Computed values

- TiSiO4 (Cmmm), (001) biaxial strain, ε = -2%: PBE (remark: doubtful) min. optical phonon freq. at Γ (imag. as negative) 102.5 cm-1, one-third of the trace of the high-frequency dielectric tensor 5.677
- ScAuZn (Cmcm): PET-OMat-S (machine-learned potential) min. optical phonon freq. at Γ (imag. as negative) 57.69 cm-1
- Pb2BiNbO6 (Pmm2): MACE-MPA-0 (machine-learned potential) min. optical phonon freq. at Γ (imag. as negative) -118.7 cm-1
- BaSrTi2O6 (Cm), -2% biaxial strain in the (001) plane: PBEsol min. optical phonon freq. at Γ (imag. as negative) 102.0 cm-1
- CaMgZn4As4 (P2/m): PET-MAD-S 1.6+D3(BJ) (machine-learned potential) min. optical phonon freq. at Γ (imag. as negative) 64.09 cm-1
- tetragonal rutile SnO2, +3% (001) biaxial strain, out-of-plane dimension fixed: MACE-MPA-0 (machine-learned potential) min. optical phonon freq. at Γ (imag. as negative) 133.7 cm-1
- MgCdTe2 (R3m): SevenNet-l3i5 (machine-learned potential) min. optical phonon freq. at Γ (imag. as negative) 30.78 cm-1
- SrCN2 (R-3m), with the lattice vectors of CaCN2: MACE-MPA-0 (machine-learned potential) min. optical phonon freq. at Γ (imag. as negative) 253.5 cm-1
- PtSe (P42/mmc): MACE-MPA-0 (machine-learned potential) min. optical phonon freq. at Γ (imag. as negative) 79.46 cm-1
- B4 MgO, +2% (10-10) biaxial strain, out-of-plane dimension fixed: PET-OMAD-S (machine-learned potential) min. optical phonon freq. at Γ (imag. as negative) 178.8 cm-1
- hcp Ag, +3% (0001) biaxial strain, out-of-plane dimension fixed: PBE+D3(BJ) min. optical phonon freq. at Γ (imag. as negative) 71.42 cm-1
- Hf4CdAlC2 (P-6m2): MACE-MPA-0 (machine-learned potential) min. optical phonon freq. at Γ (imag. as negative) 43.70 cm-1
- Ba2AlNbO6 (P4/mmm): PBE min. optical phonon freq. at Γ (imag. as negative) -91.79 cm-1
- BaPbGe2O6 (P4/mmm): MACE-MPA-0 (machine-learned potential) min. optical phonon freq. at Γ (imag. as negative) 36.34 cm-1
- delafossite CuInO2 (R-3m): r2SCAN min. optical phonon freq. at Γ (imag. as negative) 121.9 cm-1
- SnSi2Ge3 (Imm2), (001) biaxial strain, ε = -2.4%: PBEsol min. optical phonon freq. at Γ (imag. as negative) 55.68 cm-1
- TiSn3S7Te (R3m): PET-MAD-S 1.6 (machine-learned potential) min. optical phonon freq. at Γ (imag. as negative) 55.42 cm-1
- TiAl (P-6m2), +3% (0001) biaxial strain, out-of-plane dimension fixed: PET-OMat-S (machine-learned potential) min. optical phonon freq. at Γ (imag. as negative) 175.4 cm-1
- ScInN2 (P4/mmm), uniaxial strain ∥ [110]: +1.2%: PET-OMat-S (machine-learned potential) min. optical phonon freq. at Γ (imag. as negative) 127.8 cm-1
- HfSn3O8 (P2), with the lattice vectors of HfTi3O8: PBE min. optical phonon freq. at Γ (imag. as negative) 70.25 cm-1, one-third of the trace of the high-frequency dielectric tensor 4.358, polarization-averaged long-wavelength refractive index 2.087
- HfZrMo2O8 (C222): CHGNet 0.3.0 (machine-learned potential) min. optical phonon freq. at Γ (imag. as negative) 69.82 cm-1
- ReO3-type WO3, under uniaxial strain of +1.6% in the [001] direction, other dimensions fixed: SevenNet-l3i5 (machine-learned potential) min. optical phonon freq. at Γ (imag. as negative) -228.1 cm-1
- Li3In (Fm-3m), on the lattice of Li3Hg: PET-OMat-S (machine-learned potential) min. optical phonon freq. at Γ (imag. as negative) 211.0 cm-1
- Sn2ZrTiO6 (Fm-3m): MACE-MPA-0 (machine-learned potential) min. optical phonon freq. at Γ (imag. as negative) -208.0 cm-1
- ScVSi2 (Pmn2_1): LDA min. optical phonon freq. at Γ (imag. as negative) 167.1 cm-1
- Zr2Co2PSb (R3m): PET-OMat-S (machine-learned potential) min. optical phonon freq. at Γ (imag. as negative) 124.2 cm-1
- GeSiO4 (Cmmm): WC min. optical phonon freq. at Γ (imag. as negative) 140.7 cm-1
- AsI3 (P6_3), with the lattice vectors of PI3: PET-OMat-S+D3(BJ) (machine-learned potential) min. optical phonon freq. at Γ (imag. as negative) 34.17 cm-1
- SrTiO3 (P4mm): PBEsol min. optical phonon freq. at Γ (imag. as negative) -32.46 cm-1
- AlBP2, ultrathin sheet: PET-OMat-S (machine-learned potential) min. optical phonon freq. at Γ (imag. as negative) -50.56 cm-1
- SiSn (Pmma), (100) biaxial strain, ε = -3.6%: PBEsol min. optical phonon freq. at Γ (imag. as negative) 23.17 cm-1
- AlP3N4 (Pmm2): LDA min. optical phonon freq. at Γ (imag. as negative) -403.3 cm-1